DFT results

When adsorbed Ti(CH3)Cl2 on Al-terminated Al3Ti(110) is calculated with optB88-vdW//rev-vdW-DF2 (remark: the same calculation in rev-vdW-DF2 missed its lab check), the formation energy (reference phases: Ti(s), CH4(g), HCl(g), H2(g)) is -3.53 eV.
When an adsorbed Rh atom on B-covered Rh(111) (B coverage 23.8 nm⁻²) (in-plane cell area 1.01 nm²) is calculated with rev-vdW-DF2 (remark: this method missed its lab check on clean surfaces; the surface itself rearranges; the layer rearranges into a lower form than its reference; an adsorbed state may be short-lived; the layer has a lower arrangement that the search missed), the formation energy relative to the Rh bulk phase is -0.19 eV and the ΔE_ads relative to the clean surface (positive = weaker adsorption) is -1.74 eV.
When oxygen vacancy (V_O) in amorphous InGaZnO4 quenched at 3 K/ps (averaged across sites, E_F at the CBM, relative to half the O2 energy) is calculated with HSE06 (remark: a learned potential made the glass; not checked against measurements; some of its traps are shallow in r2SCAN, and may ionise in a larger cell), the E^f (q = 0) is 3.50 eV.
When a single H substituting for one O in amorphous In–Zn oxide of composition In:Zn = 1:2 (averaged over sites, E_F = CBM, ½O2 and ½H2 references) is calculated with r²SCAN (remark: a learned potential made the glass; not checked against measurements), the E^f (q = +1) is 2.54 eV.
We ran rev-vdW-DF2 on Nb* on Si-terminated NbSi2(10-12) (* = surface-bound atom) (remark: this method missed its lab check; the surface itself rearranges) and found that its formation energy relative to the Nb bulk phase is 0.30 eV.
When SiCl2N(CH3)2 adsorbed on Ru/Si-terminated CsCl-type RuSi(110) is calculated with rev-vdW-DF2 (remark: this method missed its lab check), the formation energy w.r.t. CH4(g), NH3(g), SiH4(g), HCl(g) and H2(g) is -1.97 eV.
When Al(EtCp)Cl adsorbed on Al/Ir-terminated IrAl(110) is calculated with optB88-vdW//rev-vdW-DF2 (remark: the same calculation in rev-vdW-DF2 missed its lab check), the formation energy (reference phases: Al(s), CH4(g), HCl(g), H2(g)) is 2.65 eV.
When an interstitial H2 molecule in amorphous In-Ga-Zn oxide (In:Ga:Zn = 1:4:1) (mean for sites next to voids, Fermi energy at the conduction band edge, with respect to gaseous H2) is calculated with DD-PBE0 (remark: a learned potential made the glass; not checked against measurements), the defect formation energy (DFE) for q = 0, H2 in molecular form is 0.28 eV.
We ran rev-vdW-DF2 on the NCO/Cu(111) adsorption system (remark: this method missed its lab check) and found that its formation energy (gas-phase reference states: NH3, CH4, H2O, H2) is 2.19 eV.
We ran rev-vdW-DF2 on Ru(CH3C(O)CHC(CH2)O)(acac)2 adsorbed on Ru(0001) precovered with 15.7 Si per nm² (1.59 nm² cell, acac: acetylacetonate) (remark: this method missed its lab check on clean surfaces; the search may have missed a lower arrangement of the layer) and found that its formation energy (reference phases: Ru(s), CH4(g), H2O(g), H2(g)) is 13.85 eV.
We ran rev-vdW-DF2 on atomic N adsorbed on Si-terminated CoSi2(111) precovered with 5.4 SiCl per nm² (1.12 nm² cell) (remark: this method missed its lab check on clean surfaces) and found that its reaction energy of formation from gaseous NH3 and gaseous H2 is 1.68 eV.
We ran r2SCAN+rVV10//rev-vdW-DF2 on EtCp adsorbed on Ni-terminated δ-Ni2Si(100) (axes b < a < c) (remark: the same calculation in rev-vdW-DF2 missed its lab check) and found that its reaction energy of formation from gaseous CH4 and gaseous H2 is 6.09 eV.